DFT results

Calculations on Sr2ThO4 (space group Pbam, orthorhombic) with DFT (r2SCAN) yield a net moment of 0.00 μB/atom.